Simulation summary

According to B3LYP-D4/C-PCM, Si–N bond scission by aqueous HF/H<sub>3</sub>PO<sub>4</sub> in the SiN_x model cluster Si(NHSiH<sub>3</sub>)(OH)<sub>2</sub>-NHSiH<sub>3</sub> (3 further explicit waters, etchant at 1 mol/L, its parts already together, associative path) (remark: this method missed its lab check; ωB97M-V's Si-N barriers are far below those from measured etch rates) has a G(top) − G(bottom) at 25 °C for the two points that set the ωB97M-V barrier of 35.2 kJ mol⁻¹.

According to ωB97M-V/SMD//B3LYP-D4, TS3 of aqueous Si-O bond cleavage in Si(OH)F<sub>2</sub>-OSi(OH)<sub>3</sub> (a SiO<sub>2</sub> cluster model) by OH⁻ with N(CH<sub>3</sub>)<sub>4</sub>⁺ (3 further explicit waters, etchant at 1 mol/L, its parts already together, associative path; at this point: Si-O breaks) has a Wiberg index of the scissile Si–O bond to the leaving group of 0.16, an intrinsic atomic orbital partial charge on the central silicon atom of 2.00 e and an intrinsic atomic orbital (IAO) charge of the departing oxygen of -1.04 e.